Computed values

Within LDA, the Ruddlesden-Popper form of Sr5Hf4O13 (SG Cmc21, stress = 0, ideal RP axes a ≤ b) (remark: not checked against measurements) is found to have an average bond angle at the anions bridging octahedra of 156.3 degrees and a max(abs(α − 90°), abs(β − 90°), abs(γ − 90°)) of 0.2 degrees.
Within r²SCAN+rVV10, perovskite CaTiO3 with 2 Nd for Ca and 2 Al for Ti in 8 formula units (one quasi-random cell, stress-free, space group Pm, pseudocubic axes a ≤ b ≤ c) (remark: not checked against measurements; the perovskite cell's tilts and polarity may come from its cation order) is found to have an average bond angle at the anions bridging octahedra of 156.8 degrees and a max(abs(α − 90°), abs(β − 90°), abs(γ − 90°)) of 0.6 degrees.
the Ruddlesden-Popper form of Ba5Hf4O13 (stress-free I4/mmm structure, axes of the undistorted Ruddlesden-Popper cell, a ≤ b) was studied in r²SCAN+rVV10 (remark: not checked against measurements), where its average bond angle at the anions bridging octahedra equals 179.4 degrees.